compound	space group	system	method	remark	result
chromium monophosphide (CrP)	I4<sub>1</sub>md, tetragonal	-	HSE06	-	electronic density of states near the Fermi level (within about 0.2 eV) 0.597 states/eV per atom; mean magnitude of the group velocity on the Fermi surface 3.624 10⁵ m/s
Sr2Pt4Ga3Sn	P-4m2	Ge substituting for Sn, 1 in 4	PBEsol	-	electronic density of states near the Fermi level (within about 0.4 eV) 0.499 states/eV per atom
BaW<sub>2</sub>O<sub>6</sub>	C2/m, monoclinic	Nb atom occupying a W lattice site, site fraction 1/8	HSE06	-	computed energy separation between the highest filled and lowest empty states 0.000 eV
(100) Ca<sub>2</sub>ZrO<sub>4</sub> surface	Pbam, orthorhombic	film thickness 14.2 Å	mTASK	-	E<sub>vac</sub> − E<sub>CBM</sub> 0.6 eV
YScAlInN4	P2/m	neutral Sc-on-Al antisite, 32-atom cell, from the pure elements	rSCAN	doubtful: it includes the strain energy of another functional's geometry	formation energy E<sub>f</sub> -1.8 eV
SrNiRuGe<sub>2</sub>	F222, orthorhombic	-	MACE-MPA-0 (machine-learned potential)	-	mean atomic volume 19 Å³ per atom
YSc<sub>2</sub>N<sub>3</sub>	Cmcm, orthorhombic	P atom occupying a N lattice site (next to 2 Sc and 3 Y), site fraction 1/18	HSE06	-	substitution energy E<sub>sub</sub> 2.6 eV
rhombohedral Bi2Se3	R-3m	Te substituting for Se (6-fold site), 1 in 21	LDA	doubtful: it includes the strain energy of another functional's geometry	substitution energy E<sub>sub</sub> 0.6 eV
ZrFeCo<sub>2</sub>	C2/m, monoclinic	neutral Co on the Fe site (site 1 of 2), 36-atom supercell, elemental reference states	MACE-MPA-0 (machine-learned potential)	-	formation energy E<sub>f</sub> 0.0 eV
Zn<sub>2</sub>In<sub>2</sub>S<sub>5</sub>	-	neutral In vacancy defect (4-fold site) in a sheet, supercell of 36 atoms	r2SCAN	doubtful: the moment doesn't fit the electron count, so bands are partly filled on this k-mesh	net spin magnetic moment per cell 2.558 μB; maximum atom-resolved spin moment 0.197 μB
Y4Ag2ZnAl	R-3m	(10-10) surface, 7.3 Å film	PET-OMat-S (machine-learned potential)	-	surface formation energy 1.1 J m-2
Zr2MnCu	P4/mmm	(110) surface, 9.0 Å film	PBEsol	-	electronic density of states near the Fermi level (within about 0.2 eV) 1.083 states/eV per atom